Simulation summary

orthorhombic Ni5Ge (Cmmm, orthorhombic)
functional: DFT (r2SCAN)
energy of formation: -0.1 eV per atom